Computed values

Crystal; Space group; Case; Theory; Result
Ca2AlTaO6; I4/m, tetragonal; -2% uniaxial strain along [100]; LDA; "c lattice constant 7.707 Å; theoretical density 5.979 g/cm^3; mean nearest-neighbour distance 1.983 Å; shortest Al–X distance (X in the first shell) 1.862 Å; first-shell Al bond distance (max.) 1.886 Å; mean transverse normal strain 0.506 %"
NbSiC2; R3m; Pm order with 50% unlike pairs; PBE; "c lattice constant 15.82 Å; theoretical density 4.855 g/cm^3; mean nearest-neighbour distance 1.967 Å"